tetragonal barium tungsten oxide
functional: r2SCAN+rVV10
elongation of the Wulff polyhedron: 1
Wulff shape flatness: 1.16
largest {hkl} Wulff area fraction: 41 %
Wulff-shape surface energy Σγ_hkl A$_{hkl}$/ΣA_hkl: 0.66 J m⁻²
formation energy of a 5-nanometer particle: -2.815 eV/atom
degree of sphericity of the equilibrium crystal habit: 0.93

(10$\bar{1}$0)-oriented Sn$_{6}$MgBa$_{2}$ surface in P$\bar{3}$m1
functional: DFT (r2SCAN)
remark: on (10−10), next to Ba and Sn
E$_{FS}$(NH$_{3}$ dissociation, adjacent fragments, r²SCAN): 0.18 eV

SnCdGeAsP in P1
functional: r2SCAN+rVV10
theoretical density: 5.72 g/cm^3
ΔE vs. competing phases: 82 meV/atom
cohesive energy per atom: 3.15 eV/atom

Sr2CuN2 in I4/mmm
functional: optB86b-vdW
V/N: 18.1 A^3/atom